Calculated properties

dissociation of adsorbed CH3CH2I into adsorbed CH2CH2I and H on Ru(0001) with 1.9 preadsorbed Cp ligands per nm², surface cell area 1.59 nm² by harmonic transition-state theory on r2SCAN+rVV10//rev-vdW-DF2 (remark: the same calculation in rev-vdW-DF2 missed its lab check on clean surfaces' barriers; the saddle is mainly another motion than the bond's breaking; may be too fast, as any rise to the separated fragments isn't counted; a reactant or product has no intact minimum; further bonds break past the saddle) => log10 of the forward rate constant in s⁻¹ at 200 °C 12.1, log10 of the forward rate constant in s⁻¹ at 300 °C 12.3, log10 of the forward rate constant in s⁻¹ at 400 °C 12.4
dissociation of adsorbed MoOF4 into adsorbed MoOF3 and F on C2H5-precovered Mo(110) (3.6 C2H5 per nm²), surface cell area 1.12 nm² by harmonic transition-state theory on r2SCAN+rVV10//rev-vdW-DF2 (remark: the same calculation in rev-vdW-DF2 missed its lab check on clean surfaces' barriers; the layer rearranges into a higher form than its reference, and a lower one may exist; it may split as it lands; the barrier may be too high, as the path starts above the reactants' lowest state; may be too fast, as any rise to the separated fragments isn't counted) => log10 of the forward rate constant in s⁻¹ at 200 °C 6.4, log10 of the forward rate constant in s⁻¹ at 300 °C 7.7, log10 of the forward rate constant in s⁻¹ at 400 °C 8.6
CH3OH* → CH3* + OH* on Ir(211) precovered with 12.8 F atoms/nm², surface cell area 1.09 nm² by harmonic transition-state theory on rev-vdW-DF2 (remark: this method missed its lab check on clean surfaces' barriers; the barrier may be far too high, as the path may not begin at the reactant's lowest pose) => log10 of the forward rate constant in s⁻¹ at 200 °C -5.9, log10 of the forward rate constant in s⁻¹ at 300 °C -2.6, log10 of the forward rate constant in s⁻¹ at 400 °C -0.2
dissociation of adsorbed HCOOH into adsorbed COOH and H on Rh(211) with 1.7 preadsorbed Cp ligands per nm², surface cell area 1.78 nm² by harmonic transition-state theory on r2SCAN+rVV10//rev-vdW-DF2 (remark: the same calculation in rev-vdW-DF2 missed its lab check on clean surfaces' barriers; the barrier may be too high, as the path starts above the reactants' lowest state; the layer rearranges into a higher form than its reference, and a lower one may exist; the search may have missed a lower arrangement of the layer; the saddle is mainly another motion than the bond's breaking; the slab's lower magnetic state isn't used) => log10 of the forward rate constant in s⁻¹ at 200 °C 8.9, log10 of the forward rate constant in s⁻¹ at 300 °C 9.5, log10 of the forward rate constant in s⁻¹ at 400 °C 9.9, lg(k_rev/s⁻¹) at 300 °C, site-normalised, unit coverages 1.5
the reaction Ru(C6H6)(chd)* → Ru(C6H6)* + chd* on Al-terminated RuAl(100) precovered with 4.3 C2H5 per nm², 1.61 nm² cell, chd: 1,3-cyclohexadiene by harmonic transition-state theory on optB88-vdW//rev-vdW-DF2 (remark: the same calculation in rev-vdW-DF2 missed its lab check on clean surfaces' barriers; only an estimate, as no saddle converged; may be too fast, as any rise to the separated fragments isn't counted) => log10 of the forward rate constant in s⁻¹ at 200 °C -43.3, log10 of the forward rate constant in s⁻¹ at 300 °C -33.8, log10 of the forward rate constant in s⁻¹ at 400 °C -27.2, log10 of the reactive sticking coefficient at 300 °C, neglecting site blocking by the layer -45.3